LDA predicts that CaMg3Se4 (Pm-3m) has a longitudinal acoustic velocity (polycrystalline average) of 5.393 km/s, an aggregate shear-wave velocity VS of 3.215 km/s and a Debye temperature (elastic) of 382.5 K.
PET-OMAD-S (machine-learned potential) predicts that ordered InSb0.25P0.75 (P-43m) has a longitudinal acoustic velocity (polycrystalline average) of 4.289 km/s, an aggregate shear-wave velocity VS of 2.332 km/s and a Debye temperature (elastic) of 256.6 K.
GFN1-xTB (tight binding) predicts that InGa5As2P4 (P1) has a longitudinal acoustic velocity (polycrystalline average) of 5.066 km/s, an aggregate shear-wave velocity VS of 2.773 km/s and a Debye temperature (elastic) of 322.8 K.
PBEsol predicts that SrCa2AsBr3 (P4/mmm) has a longitudinal acoustic velocity (polycrystalline average) of 4.193 km/s, an aggregate shear-wave velocity VS of 2.456 km/s and a Debye temperature (elastic) of 259.5 K.
PBEsol predicts that La2ScAlO6 (Cm) has a longitudinal acoustic velocity (polycrystalline average) of 6.192 km/s, an aggregate shear-wave velocity VS of 3.169 km/s and a Debye temperature (elastic) of 428.0 K.
PBEsol gives L12 Ag3Au a longitudinal acoustic velocity (polycrystalline average) of 3.735 km/s, an aggregate shear-wave velocity VS of 1.659 km/s and a Debye temperature (elastic) of 218.2 K.
LAK predicts that rock-salt scandium nitride (Fm-3m) has a longitudinal acoustic velocity (polycrystalline average) of 10.30 km/s, an aggregate shear-wave velocity VS of 6.372 km/s and a Debye temperature (elastic) of 921.8 K. Measurements on it find a Debye temperature of 721 K.
PET-OMAD-S (machine-learned potential) gives zinc-blende cadmium sulfide (F-43m) a longitudinal acoustic velocity (polycrystalline average) of 4.114 km/s, an aggregate shear-wave velocity VS of 1.846 km/s and a Debye temperature (elastic) of 212.7 K. Experimentally, CdS (P63mc) has a longitudinal speed of sound of 4.5 km/s (single crystal, 300 K, piezoelectrically active mode) and a Debye temperature of 215 K (from elastic constants, low-temperature limit, T = 0). Experimentally, CdS (wurtzite, P63mc) has a transverse speed of sound of 1.84 km/s.
PET-MAD-S 1.6 (machine-learned potential) gives ordered Al0.6In0.4As0.6Sb0.4 (Cm) a longitudinal acoustic velocity (polycrystalline average) of 4.471 km/s, an aggregate shear-wave velocity VS of 2.465 km/s and a Debye temperature (elastic) of 270.5 K.
PBEsol gives cubic calcium titanate (Pm-3m) a longitudinal acoustic velocity (polycrystalline average) of 9.220 km/s, an aggregate shear-wave velocity VS of 5.280 km/s and a Debye temperature (elastic) of 777.2 K. In experiments on CaTiO3 (Pnma), the Debye temperature is 750 K. In experiments on CaTiO3 (perovskite, Pnma), the longitudinal speed of sound is 8.84 km/s (isotropic aggregate) and the transverse speed of sound is 5.07 km/s (isotropic aggregate value).
PBE predicts that ordered InAs0.25Sb0.5P0.25 (Pm) has a longitudinal acoustic velocity (polycrystalline average) of 3.686 km/s, an aggregate shear-wave velocity VS of 2.003 km/s and a Debye temperature (elastic) of 209.2 K.
PBEsol gives Ga5AlPN2As3 (Pm) a longitudinal acoustic velocity (polycrystalline average) of 5.498 km/s, an aggregate shear-wave velocity VS of 3.037 km/s and a Debye temperature (elastic) of 384.3 K.
PBEsol gives Al3GaSb3Bi (Pmm2) a longitudinal acoustic velocity (polycrystalline average) of 4.169 km/s, an aggregate shear-wave velocity VS of 2.346 km/s and a Debye temperature (elastic) of 250.8 K.
PBEsol predicts that Nb6BiSb (Pm-3) has a longitudinal acoustic velocity (polycrystalline average) of 5.345 km/s, an aggregate shear-wave velocity VS of 2.824 km/s and a Debye temperature (elastic) of 356.5 K.
rSCAN predicts that diamond (carbon) has a longitudinal acoustic velocity (polycrystalline average) of 18.34 km/s, an aggregate shear-wave velocity VS of 12.49 km/s and a Debye temperature (elastic) of 2279 K. In the lab, it shows a longitudinal speed of sound of 18 km/s (diamond, 293 K), a transverse speed of sound of 12.304 km/s (cubic, 0 K) and a Debye temperature of 2230 K (diamond, limit as T approaches 0 K).
PET-MAD-S 1.6 (machine-learned potential) predicts that Al6P3Sb2As (Pm) has a longitudinal acoustic velocity (polycrystalline average) of 5.881 km/s, an aggregate shear-wave velocity VS of 3.361 km/s and a Debye temperature (elastic) of 387.2 K.